[DFT (r2SCAN)] MnNi5 (Cmmm), (131) surface: work function Φ = 4.77 eV
[the study of a defect (r2SCAN, against HSE06's band edges)] triclinic WO3, Fe in an interstitial position: defect formation energy E_f (EF at midgap, most favorable chemical potentials) = -2.57 eV, formation energy of the interstitial with the Fermi level at midgap, referenced to the pure element = -3.34 eV
[r2SCAN+rVV10] Ca3CuAg (Pmc21), (102) surface: specific surface energy = 0.76 J m-2
[DFT (r2SCAN)] Sc2Mg2Pd (I4/mmm): γ (most stable face and termination) = 0.77 J m-2, Φ (lowest-energy face, lowest-energy termination) = 2.95 eV
[r2SCAN+U ΔSCF, scaled to measurement] LuYO2(O2) (Cm): first 4f-to-5d absorption energy E_abs of Ce(III) = 2.90 eV
[r2SCAN+rVV10] Sr8As5Te (I-4), (100) surface: specific surface energy = 0.68 J m-2
[DFT (r2SCAN)] antiperovskite La3InN (Pm-3m), (211) surface: specific surface energy = 1.02 J m-2
[DFT (r2SCAN)] Zn2GeO4 (Pnma): magnetic moment = 0.00 μB per atom
[r2SCAN+rVV10] Cu2CdGeTeSe3 (Cm): ΔHf = -0.34 eV per atom
[r2SCANh] Rb2TaNiSe4 (Fddd) (remark: the magnetic order is undecided): magnetic moment = 0.12 μB per atom
[r2SCAN+rVV10] RbInO2 (R-3m), (10-11) surface: specific surface energy = 0.81 J m-2
[an estimate of Ce³⁺'s light (r2SCAN+U ΔSCF and a learned potential's force constants)] Ba9Y2Si6O24 (R-3): estimated Stokes shift of the Ce³⁺ emission = 0.21 eV, estimated spectral width of each of the two luminescence bands of trivalent cerium at 300 K = 194 meV
[r2SCAN+rVV10] Sr2Pd2Sn (C2/c): magnetic moment = 0.00 μB per atom
[r2SCAN+rVV10] CaSb2O4 (C2/m): ΔHf = -2.06 eV per atom
[DFT (r2SCAN)] rutile NbO2, no spin: bulk modulus B0 = 255 GPa; vs expt.: NbO2 (I41/a): bulk modulus 235 GPa
[DD-r2SCANH with spin-orbit coupling] BaGa(BO3)F2 (P63/m): calculated band gap = 9.37 eV
[r2SCAN+rVV10] MgAuIn (P-62m), (30-32) surface: work function Φ = 4.02 eV
[DFT (r2SCAN)] Sr5Sb3 (P63/mcm) (remark: the magnetic order is undecided): maximum magnetic moment on an individual atom = 0.06 μB, magnetization = 0.04 T, magnitude of the spin polarization at the Fermi level = 13 %
[DFT (r2SCAN)] Co16FeGe7O32 (P-43m): volume = 10.2 A^3/atom
[r2SCAN+rVV10] CaY2Pd2 (R-3), no spin: ΔHf = -0.67 eV per atom
[DFT (r2SCAN)] MgHf3N (Cmcm), C in an interstitial position: single-atom carbon binding energy in the host = 0.83 eV, relaxation volume of one C interstitial = 2.8 Å3, ΔM_tot of the cell on adding one C atom = 0.00 μB
[DFT (r2SCAN)] Zr2CoNi (Fm-3m): maximum magnetic moment on an individual atom = 1.49 μB, magnetization = 0.03 T, magnitude of the spin polarization at the Fermi level = 4 %, energy change from FM to the most stable non-FM ordering = 5 meV per magnetic atom
[DFT (r2SCAN)] η-carbide Ti3NiAl2C: volume = 13.3 A^3/atom
[DFT (r2SCAN)] ZnBeGe2N4 (I-4), neutral N vacancy, N-rich: ΔEf = 2.97 eV
[r2SCAN+rVV10] KSrVO4 (Pnma), (101) surface: specific surface energy = 0.70 J m-2
[r2SCAN+rVV10] YCu2ScTe4 (P3m1), neutral Cu vacancy: change in net magnetic moment per vacancy = 0.00 μB
[DFT (r2SCAN)] perovskite LaInO3, He in an interstitial position: single-atom helium binding energy in the host = -1.53 eV, relaxation volume of one He interstitial = 3.1 Å3, ΔM_tot of the cell on adding one He atom = 0.00 μB
[DD-r2SCANH with spin-orbit coupling] RbInTe2 (I4/mcm): Eg^dir − Eg (DD-r2SCANH) = 0.55 eV
[DFT (r2SCAN)] La3Co4Si4 (I-43m), (111) surface: specific surface energy = 1.55 J m-2
[a hydrogen-like model (on r2SCAN+rVV10's band mass)] 2H-WS2, Ta substitutional on W (remark: a hydrogen-like estimate): energy separation between the deepest defect level and the nearest band edge = 0.09 eV, dopant acceptor ionization energy EA − EV = 0.09 eV
[DFT (r2SCAN)] Sc3TaN4 (Cmmm): volume = 11.0 A^3/atom
[hybrid DFT (HSE06)] TiGeO4 (F-43m): calculated minimum direct band gap = 6.28 eV